First-principles data

With RPBE ΔSCF on r²SCAN+rVV10 geometries, we obtain for a surface Ir atom (bonded to 9 Ir, and to Ga of the adsorbate; level with the adsorbate-free surface's top heavy atom; one of 3 alike) beside the adsorbed product of the step GaMe3 → GaMe2* + Me* on pristine iridium (111) substrate (surface coverage 0.98 nm⁻²) (remark: its lab check passed, but had no case like this; the product may have lower forms) a binding energy of the Ir 4f7/2 photoemission line (zero at the Fermi level, calibrated using one measured line) of 60.34 eV and an Ir 4f7/2 binding energy shift relative to the substrate peak of -0.47 eV.